Simulation summary

| compound | space group | case | functional | calculated bandgap energy [eV] |
|---|---|---|---|---|
| MgScAl6 | P4/mmm | -1% biaxial strain in the (001) plane | HSE06 | 0.00 |